B out-diffusion at the Rh(110) surface, 1.6 B atoms/nm², from the most stable subsurface site within 2.15 Å of the surface to the most stable surface site; BEEF-vdW + harmonic transition-state theory on rescaled rev-vdW-DF2 geometries and vibrations (remark: not checked against measurements; a host atom moved far off its site); log10 of the rate constant in s⁻¹ (200 °C): 10.4; log10 of the rate constant in s⁻¹ (300 °C): 10.8; log10 of the rate constant in s⁻¹ (400 °C): 11.1
monoclinic zirconium oxide (space group P2$_1$/c), complex formed by Ge on the Zr site and an O-site vacancy, charge +1, spin 1/2, on the O site with 3 Zr at a mean 2.09 Å, about C1 symmetry, nucleus: Zr with 7 O at 2.06 to 2.28 Å, 3.72 Å from the atom with the most spin; PBEsol on HSE06 geometries (remark: this charge is never the stable one; the isotropic part is numerically unsure by about 3 MHz; the isotropic part lacks core polarization); isotropic ⁹¹Zr hyperfine coupling a: -5.01 MHz
cubic yttrium(III) oxide (space group Ia$\bar{3}$), Sn on the Y site, 6-fold O-coordinated Y site, mean distance 2.28 Å, total magnetic moment 1 μB for q = 0 and 0 μB for q = -1; DD-r²SCAN (remark: one charge is never the lowest (negative U); such values missed their lab check); vertical emission energy if radiative (electron capture at charge 0): 1.02 eV; vertical photoionization energy (electron release from charge -1): 3.97 eV
thermal ALD of RuAl on Al/Ru-terminated RuAl(110) from Ru(tmm)(CO)3, then AlH(CH3)2, doses: 10 Pa for 2 s then 100 Pa for 10 s, with 5 s purges, tmm: trimethylenemethane; a mean-field microkinetic model on optB88-vdW//rev-vdW-DF2 (worse than guessing on published processes) (remark: this model missed its lab check; the model has no sink for the precursor's carbon, so any that stays limits growth; no growth of RuAl, with solid C favoured; that may be false, as this functional puts deposition too far uphill; the co-reactant alone keeps depositing its own metal); net Al growth per cycle (100 °C): 0.23 atoms/nm²; net Ru growth per cycle (100 °C): 0.00 atoms/nm²
amorphous In-Zn mixed oxide with a molar In-to-Zn ratio of 1:5, O atom (bonded to 4 Zn; 3.83 Å from the defect) at interstitial H (charge -1; as a hydroxyl; nearest metals Zn at 2.0 Å, Zn at 2.3 Å, Zn at 2.5 Å, Zn at 2.5 Å and Zn at 2.8 Å); LAK on r²SCAN geometries (remark: such values missed their lab check; a learned potential made the glass; it may ionize in a larger cell; metals trap two of the electrons, and in HSE06 such forms are almost never as stable as charge +1); quadrupole coupling C_Q of ¹⁷O: -0.82 MHz
monoclinic HfO2 (space group P21/c), Ca on Hf's site next to S on O's site, charge +1, spin 1/2, on the O site with 3 Hf at a mean 2.08 Å, about C1 symmetry, nucleus: O with 1 S at 1.64 Å, 2 Hf at 2.19 to 2.26 Å and 1 Ca at 2.38 Å, 1.64 Å from the atom with the most spin; HSE06 (remark: this charge is never the stable one); net p spin on the atom (in its PAW sphere): 0.115 electrons
HCl/a-Al$_2$O$_3$ (coverage 7.2 nm⁻², clean starting surface), removal of one surface atom as AlCl3(g), 1.11 nm² supercell; RPBE//r²SCAN+rVV10 (remark: not checked against measurements; a rebuilt layer, which a real surface needn't reach; an upper bound; one patch of a glass that a learned potential made); removal energy (at the easiest site found, with any ligands taken from the surface): 3.00 eV
AlN with dual cation substitution by Li (8.33%) and Si (16.7%) in the layered-hexagonal (h-BN-type) phase, layers held planar, zero stress, one Al$_{36}$Si$_8$Li$_4$N$_{48}$ special quasirandom structure (SQS); LDA (remark: not checked against measurements); lattice constant a: 3.263 Å; lattice constant c: 4.054 Å
In at the Rh/β-Si$_3$N$_4$ coincidence phase boundary, (111) plane of Rh against (0001) plane of β-Si$_3$N$_4$, one solute atom per 1.56 nm², with Si$_3$N$_4$ strained 2% and 2% to fit a 25:3 surface-cell match at 30° rotation; r2SCAN (remark: not checked against measurements; an idealized interface, with no sites tried inside the Si3N4; the host has moments that may be an artifact; may not be fully relaxed; the fracture surfaces are metastable); free-surface segregation energy from a substitutional site in bulk Rh (negative if bound) (solute on the Rh fracture surface): -1.35 eV
amorphous Ga-Zn mixed oxide with a molar Ga-to-Zn ratio of 1:5, O atom (bonded to 4 Zn; 2.72 Å from the defect) at interstitial H (charge -1; as H on metal; nearest metals Zn at 1.6 Å, Zn at 1.8 Å, Zn at 3.0 Å, Zn at 3.0 Å and Zn at 3.2 Å); LAK on r²SCAN geometries (remark: such values missed their lab check; a learned potential made the glass; usually not the lowest form at this charge); quadrupole coupling C_Q of ¹⁷O: 1.54 MHz
OH-covered a-Ta$_2$O$_5$ with 4.7 OH nm⁻², reaction O-H* + O-TiCl3* → (O)2TiCl2* + HCl (later ligand exchange; following O-H* + TiCl4 → O-TiCl3* + HCl; the grafted Ti is bonded to two O and one OH of the surface), 1.27 nm² supercell; transition-state theory on rev-vdW-DF2//r²SCAN+rVV10 (remark: r2SCAN+rVV10 missed its lab check on barriers; may be largely strain; one patch of a glass that a learned potential made); log10 of the rate constant of crossing the barrier in s⁻¹ (100 °C): 3.7; log10 of the rate constant of crossing the barrier in s⁻¹ (200 °C): 5.5; log10 of the rate constant of crossing the barrier in s⁻¹ (300 °C): 6.7; log10 of the rate constant of crossing the barrier in s⁻¹ (400 °C): 7.6
o-Hf$_{0.5}$Zr$_{0.5}$O$_2$ (Pca2₁, polar), Hf$_{16}$Zr$_{16}$O$_{64}$ SQS supercell, one configuration, matched to the polar phase's (101) plane at +1% biaxial strain, own lowest-energy orientation; LDA (remark: not checked against measurements); shortest edge of the pseudocubic cell: 5.008 Å; middle edge of the pseudocubic cell: 5.047 Å; longest edge of the pseudocubic cell: 5.215 Å
Zn–S bond cleavage in Zn(OH)(H$_2$O)$_2$-SH (a cluster model of ZnS) by HCl in aqueous solution, 3 additional explicit water molecules, 1 M preassociated etchant, incoming ligand binds to the metal first; LC-ωPBE-D3(BJ)/SMD//B3LYP-D4 (remark: this method missed its lab check; the metal has fewer neighbors than in many solids, so may react far more easily than its film; the metal may hold too few waters; ωB97M-V's barriers on metals are below measured ones); Gibbs energy barrier at 25 °C (largest rise from the reactants or any minimum reached first): 68.2 kJ/mol; log10 of the Eyring rate per bond in s⁻¹ (25 °C, 1 mol/L of preassociated etchant): 0.8
amorphous InGaZnO4 (cooled at 270 K/ps), In atom (neighbours O at 2.14, 2.15, 2.25 and 2.43 Å; nearest metal Zn at 2.86 Å; 3.22 Å from the defect) with the most spin in its sphere at an O vacancy holding one H (charge 0; as H on metal; the missing O was bonded to 2 In and 2 Zn; nearest metals Zn at 1.7 Å, Zn at 1.8 Å, Ga at 2.7 Å, In at 2.7 Å and Ga at 3.3 Å); r2SCAN (remark: a learned potential made the glass; it may ionize in a larger cell; this form is never the stable one in HSE06); net s spin on the atom (in its PAW sphere): 0.204 electrons; net p spin on the atom (in its PAW sphere): 0.052 electrons; net d spin on the atom (in its PAW sphere): 0.002 electrons
Al3Ti (space group I4/mmm), randomly placed Ti atoms on Al sites, D022 structure, 12.0 per 100 lattice sites, or 16% of the Al sites, begun with parallel moments, atoms at rest, averaged over directions; r²SCAN + Kubo-Greenwood on PBEsol geometries (remark: from only two cells; this functional tends to overestimate metals' moments; relaxed without spin); residual resistivity of one spin channel alone (spin parallel to the starting moments): 430 μΩ cm; residual resistivity of one spin channel alone (spin antiparallel to the starting moments): 360 μΩ cm
calcia (CaO) (space group Fm$\bar{3}$m), tensile axis ∥ [111], all other σ$_{ij}$ = 0; r2SCAN (remark: this method missed its lab check; in r2SCAN an instability sets in before the peak); ideal tensile strength (first peak of the true stress): 55.7 GPa; ratio of the ideal strength to the Young's modulus: 0.287
bare rutile TiO2(110), ordered monolayer of the sulfonic acid C12H26O3S (R-SO3H → RSO3* + H*, R = dodecyl, H* on a surface anion), 3.49 molecules per nm², 2 per cell; optB88-vdW on rev-vdW-DF2 geometries (remark: not checked against measurements; sensitive to the slab's thickness); reaction energy per molecule (from the uncoated surface and the gas, negative if favourable): -3.41 eV
clean Ag(111), ordered monolayer of the carboxylic acid C12H25NO2 (R-COOH → RCOO* + ½ H2, R = 11-aminoundecyl), 4.63 molecules/nm², 1 per cell; optB88-vdW on rev-vdW-DF2 geometries (remark: this kind of calculation missed its lab check; such changes were mostly too negative; noisy by about 0.05 eV); change in work function on coating: -0.45 eV
amorphous In-Ga mixed oxide with a molar In-to-Ga ratio of 1:2, O atom (bonded to 1 In and 2 Ga; 2.32 Å from the defect) at interstitial H (charge -1; as H on metal; nearest metals Ga at 1.6 Å, In at 2.1 Å, Ga at 2.8 Å, Ga at 2.8 Å and Ga at 2.8 Å); LAK on r²SCAN geometries (remark: such values missed their lab check; a learned potential made the glass; usually not the lowest form at this charge); quadrupole coupling C_Q of ¹⁷O: 4.56 MHz
gallium(III) phosphide (GaP), complex formed by Mg on the Ga site and Zn on the Ga site, charge -1, spin 1/2, about Cs symmetry, nucleus: Zn with 4 P at 2.34 to 2.40 Å, part of the defect, 2.36 Å from the atom with the most spin; DD-PBE0 on HSE06 geometries (remark: probably depends on the cell's size); quadrupole coupling eQVzz/h of ⁶⁷Zn: 13.2 MHz; net spin on the atom (in its Voronoi cell): 0.028 electrons
a single Cr adatom at a close-packed step of Al(100); r²SCAN+rVV10 (remark: this method missed its lab check on barriers); hopping barrier on the upper terrace: 0.644 eV; hopping barrier along the step's foot: 0.344 eV; barrier for descending the step by a hop, from its upper edge: 0.935 eV; Ehrlich-Schwoebel barrier by a hop (descent saddle less terrace saddle): 0.262 eV; barrier for descending the step by exchange, from its upper edge: 0.468 eV; Ehrlich-Schwoebel barrier by exchange (descent saddle less terrace saddle): -0.206 eV
α-cristobalite SiO2(101) with 4.9 OCH3 per nm², etch step (*O)3Si(OCH3) + H2O(g) → (*O)2Si(OCH3)(OH) + *OH (H2O breaking the Si-O back bond), 1.63 nm² cell; RPBE//r²SCAN+rVV10 (remark: not checked against measurements); adsorption energy before reaction (negative if bound): 0.03 eV; reaction energy (from the separated reactants to the product): 0.67 eV; reaction energy (from the separated reactants to the product, at the best site found): 0.54 eV
short-circuited Cr(110)/Pca2_1-Hf$_{0.5}$Zr$_{0.5}$O$_2$(001)/Cr(110) heterostructure, 8 cation planes thick, ordered alloy, bcc Cr strained to fit the film, abrupt single-domain model, polarization counted from cubic fluorite, polarized from bottom to top, with one O moved from the film's outermost layer into the electrode at the top interface, one per 79 Å², neutral cell, planes counted from the interface that the polarization points away from; r²SCAN+rVV10 (remark: not checked against measurements; the electrode is strained by up to 5.4%); density of states at the Fermi level in cation plane 7: 0.0096 per eV per cation; density of states at the Fermi level in cation plane 8: 0.18 per eV per cation
H transfer from adsorbed CH$_3$CH$_2$CH$_2$CH$_3$ to the Si/Ti-terminated C54-TiSi$_2$(131) surface (unit cell with a < b < c) to give CH$_3$CH$_2$CH$_2$CH$_2$* and H*; rev-vdW-DF2 (remark: the barrier may be too low, as DFT didn't follow the whole path); C-H distance in the transition state (breaking bond): 1.79 Å; magnitude of the transition state's imaginary frequency (rigid slab): 228 cm-1; net Bader charge on the adsorbate in the transition state: -0.69 e; zero-point correction to the forward barrier: -0.19 eV